Calculated properties

At the LDA level, SiS₂ (silicon disulfide) (space group No. 205) (remark: doubtful: it includes the strain energy of another functional's geometry) shows a ΔE (vs. Ibam phase) of 327.9 meV/atom.
According to PBEsol, ZnSiO₃ (zinc metasilicate) (space group No. 72) (relaxed from C2/c) has a ΔE (vs. Ibam phase) of -0.010 meV/atom.